Computed values

Task: estimate the r²SCAN result for Σ3 (112)[1-10] symmetric tilt grain boundary of CsCl-structured RuAl with N in interstitial sites (solute coverage 1.15 atoms/nm²) (remark: not checked against measurements).
Answer: minimum E_seg with respect to an equivalent bulk RuAl site (negative if bound) -1.01 eV